Computed values

HSE run on α-Al2O3 in R-3c, Ga on Al's site next to a vacancy of Al, charge 0, spin 3/2, about C1 symmetry, nucleus: Ga with 6 O at 1.87 to 2.06 Å, part of the defect, 2.03 Å from the atom with the most spin (remark: a state with opposed spins is lower; the ground state is unsure) finished: e²qQ/h for ⁶⁹Ga = 13.7 MHz, quadrupole asymmetry parameter = 0.26, site spin magnetisation (Voronoi-cell integration) = -0.006 electrons, l = 0 projected spin population in the atom's PAW sphere = -0.005 electrons, l = 1 component of the spin population in the atom's PAW sphere = -0.007 electrons, Nd↑ − Nd↓ in the atom's PAW sphere = 0.003 electrons
PBEsol on HSE06 geometries run on amorphous Al2O3 on amorphous SiO2, O vacancy (charge -2; 5.2 Å into the amorphous Al2O3 from the interface; nearest its centre are Al at 1.6 Å, Al at 1.8 Å and Al at 2.2 Å) in a stack (remark: atoms' shifts narrowly missed their lab check; one small model of the interface) finished: initial-state contribution to the defect-induced Al 2p binding-energy shift of an atom 1.6 Å from the defect's center = -1.68 eV, initial-state contribution to the defect-induced Al 2p binding-energy shift of an atom 1.8 Å from the defect's center = -1.21 eV, initial-state contribution to the defect-induced Al 2p binding-energy shift of an atom 2.2 Å from the defect's center = -0.48 eV, initial-state contribution to the defect-induced Al 2p binding-energy shift of an atom 2.3 Å from the defect's center = -0.85 eV, initial-state contribution to the defect-induced O 1s binding-energy shift of an atom 2.4 Å from the defect's center = -0.61 eV, initial-state contribution to the defect-induced O 1s binding-energy shift of an atom 2.6 Å from the defect's center = -0.54 eV
r²SCAN run on CaF2 in Fm-3m, O migration by the interstitial mechanism, path: the lowest for long-range travel, charge 0 (remark: not checked against measurements) finished: migration barrier Em = 0.34 eV
HSE run on Ga on Hf's site near the interface of amorphous HfO2 on amorphous In3GaZn2O8, 1.4 Å into the amorphous HfO2 from interface 1, at a site bonded to 6 O (remark: one site in one model; the glass itself may hold the carrier; this method missed its lab check) finished: ε_vert(0→-1) − E_VBM(a-In3GaZn2O8) = 1.68 eV, energy gained by relaxing the defect in charge state -1 from the geometry of charge state 0 = 1.50 eV, configuration coordinate displacement ΔQ for the 0/-1 transition = 5.1 amu^½ Å